formula  case  theory  remark  minimum Si–N bond length [Å]  length of the longest silicon–nitrogen bond [Å]  bond length between surface Si and adsorbate Cl [Å]
bare β-Si3N4(0001)  surface Si atom (bonded to 3 N, and to Cl of the adsorbate; 0.2 Å below the adsorbate-free surface's top heavy atom) beside reacted HCl (split into Cl (on Si) and H (on N)), coverage 0.67 per nm²  r2SCAN+rVV10  the surface is metastable, as it has a lower form; other products may be lower  1.71  1.79  2.02